{"compound": "orthorhombic PbZr₃C", "space_group": "Cmcm", "system": "under biaxial strain of +1.6% in the (010) plane, other dimensions fixed", "method": "PET-OMat-S (machine-learned potential)", "energy relative to the unstrained structure [meV/atom]": 8.695, "mean in-plane stress (negative in compression) [GPa]": 4.265}